First-principles data

Calculations on Cd3MgSe3Te (space group P3m1) (+1.5% uniaxial strain along [11-20], other dimensions held) with GLLB-SC yield an average electron effective mass of 0.13 m_e. Calculations on SnSiO4 (space group C2) with GGA-PBE yield an average electron effective mass of 0.65 m_e.